Formula  Space group  Case  Theory  HSE06 lattice thermal conductivity κ_lat in the c direction at room temperature from the phonon Boltzmann equation [W/mK]
Ta2FeCoSnSb  R3m  temperature: 300  HSE06  24.06